Computed values

Formula & Symmetry & Case & Functional & Remark & Result \\
\hline
w-aluminum nitride & - & Cl(N), charge -1, spin 1/2, about Cs symmetry, nucleus: Al with 3 N at 1.88 to 1.97 Å and 1 Cl at 2.36 Å, 2.94 Å from the atom with the most spin, mean of 2 alike & DD-PBE0 on HSE06 geometries & the isotropic part lacks core polarization & a_iso(²⁷Al) 218 MHz; ²⁷Al dipolar hyperfine coupling b (A∥ = a_iso + 2b) 16.9 MHz \\
Ni(iPr-amd) adsorbed on Si-terminated NiSi2(111) & - & iPr-amd: N,N'-diisopropylacetamidinate & RPBE//rev-vdW-DF2 & the same calculation in rev-vdW-DF2 missed its lab check & formation energy relative to Ni(s), CH₄(g), NH₃(g) and H₂(g) 7.55 eV \\
Si(100)-(2×1) surface with every surface dimer terminated by one H per atom & - & etch step (*Si)2(*SiH)SiH + MeOH(g) → (*Si)2(*SiH)Si(OCH3) + H2(g) (MeOH replacing H), 1.18 nm² cell & rev-vdW-DF2//r2SCAN+rVV10 & not checked against measurements & ΔE_ads before reaction (negative if bound) -0.26 eV; reaction energy at infinite separation of both reactants and products -0.75 eV; reaction energy from the separated reactants to the adsorbed products, before desorption -0.81 eV; E_des(product) 0.06 eV \\
gaseous WF3(NH2)⁻ & - & doublet, anion of: amidotrifluorotungsten & ωB97X-D3(BJ) & - & zero point energy (ZPE) 0.832 eV; lowest normal-mode frequency (harmonic) 107 cm^-1; highest vibrational frequency in the harmonic approximation 3661 cm^-1 \\
a-InGaZnO₄ at a low density of 4.75 g/cm³ & - & In atom (neighbours O at 2.05, 2.07, 2.10, 2.17 and 2.35 Å; nearest metal Zn at 2.91 Å; 4.66 Å from the defect) at interstitial H (charge 0; as H on metal; nearest metals Zn at 1.7 Å, Ga at 2.0 Å, Zn at 3.3 Å, Zn at 3.7 Å and In at 3.7 Å) & DFT (r2SCAN) & a learned potential made the glass; the structure isn't a minimum in HSE06; this form is never the stable one in HSE06 & Ns↑ − Ns↓ in the atom's PAW sphere -0.002 electrons; p-projected spin density integrated over the atomic PAW sphere -0.002 electrons; d spin density integrated over the atom's PAW sphere 0.002 electrons \\
cyclo-[CH₂CH₂CH₂CHCH] on Al-terminated Al₃Ta(110) & - & - & r2SCAN+rVV10//rev-vdW-DF2 & the same calculation in rev-vdW-DF2 missed its lab check & binding energy to the surface (negative if bound) -0.54 eV; E_form using CH₄ gas and H₂ gas as references 4.89 eV \\
LaRh₃Si₂ & Imma, no. 74 & r2SCAN structure, axes c < a < b & hybrid DFT (HSE06) & - & G/A (ballistic) across (001) 0.132 ×10¹⁵ S/m²; G/A (ballistic) across (100) 0.215 ×10¹⁵ S/m²; G/A (ballistic) across (010) 0.161 ×10¹⁵ S/m²; G/A (ballistic) across (110) 0.209 ×10¹⁵ S/m²; G/A (ballistic) across (101) 0.181 ×10¹⁵ S/m²; G/A (ballistic) across (011) 0.143 ×10¹⁵ S/m² \\
α-cristobalite SiO₂(101) surface with 4.9 single silanol groups per nm² & - & band of the antisymmetric N-C stretch of CH3 bonded to N (mixed with the rock of CH3 bonded to N; the higher in wavenumber of 2 such; one mode per cell) at the reacting site after the step O-H* + HfCp(NMe2)3 → O-Hf(C5H5)(NMe2)2* + HNMe2, 1.6 nm² cell & rev-vdW-DF2 & the product may have lower forms & mean bond distance of the stretching bonds 1.454 angstrom \\
gaseous TeMe(NHMe) & - & name: methyl(methylamido)tellurium & ωB97M-V without VV10//ωB97X-D3(BJ) & not checked against measurements & mean static electronic polarizability ⟨α⟩ 11.4 Å^3 \\
gas-phase reaction Ru(CO)3(tBu-dad) → Ru(CO)2(tBu-dad) + CO & - & tBu-dad: 1,4-di-tert-butyl-1,4-diazabutadiene & PBE0-D3(BJ) & this method missed its lab check; the functionals disagree widely; a ground state's spin is unsure & BDE at 298 K 154.5 kJ mol⁻¹; reaction entropy at a temperature of 298 K and a pressure of 1 bar 166 J/(mol K) \\
removal of the CH₃NC(CH₃)NCH₂ ligand from adsorbed Ru(CH₃NC(CH₃)NCH₂) on Ru(101̄1) to form Ru* + CH₃NC(CH₃)NCH₂* & - & - & harmonic transition-state theory on RPBE//rev-vdW-DF2 & an earlier saddle may be higher & log10 of the forward rate constant in s⁻¹ at 200 °C 3.9; log10 of the forward rate constant in s⁻¹ at 300 °C 5.3; log10 of the forward rate constant in s⁻¹ at 400 °C 6.3; 300 °C reverse rate constant per site at unit coverages, log10(k/s⁻¹) 2.8 \\
gas-phase reaction V(NMe2)4 + HF → VF(NMe2)3 + HNMe2 & - & - & transition-state theory on PBE0-D3(BJ) & not checked against measurements; the reactants first form a complex; the barrier from the reactants' complex may be much higher & log10 of the pseudo-first-order rate constant in s⁻¹ at 100 Pa of co-reactant and 200 °C 6.4; log10 of the pseudo-first-order rate constant in s⁻¹ at 100 Pa of co-reactant and 300 °C 5.7; log10 of the pseudo-first-order rate constant in s⁻¹ at 100 Pa of co-reactant and 400 °C 5.3 \\